Simulation summary

When S on P's site in zinc-blende BP (F-43m) (charge +1, no free-carrier scattering) is calculated with PBEsol (partly with r2SCAN force constants) + T-matrix and Boltzmann transport (remark: the same calculation in r2SCAN missed its lab check on dopants that give free carriers), the kL (300 K, defect conc. 1e17 cm⁻³) is 496 W/m·K, the κ_lat(300 K) at a defect concentration of 1×10¹⁸ cm⁻³ is 495 W/m·K, the κL at 300 K with 1 × 10¹⁹ defects/cm³ is 493 W/m·K, the lattice thermal conductivity at 300 K for a defect concentration of 1 × 10²⁰ cm⁻³ is 476 W/m·K and the κ_lat(300 K) at a defect concentration of 1×10²¹ cm⁻³ is 372 W/m·K.

We ran PBEsol (partly with r2SCAN force constants) + T-matrix and Boltzmann transport on Mn on C's site in 4H-SiC (4H polytype, quasi-cubic (k) C site, charge +2, 3 unpaired electrons, Mn relaxed off the site, like an interstitial beside a vacancy, no free-carrier scattering, averaged over directions) (remark: the same calculation in r2SCAN missed its lab check on dopants that give free carriers; the defect's scattering is probably a little low; leaves out scattering by the defect's spin or reorientation; rough, as it's largely extrapolated to long waves; from a small supercell, whose images affect the defect strongly) and found that its κ_lat(300 K) at a defect concentration of 1×10²¹ cm⁻³ is 46.2 W/m·K.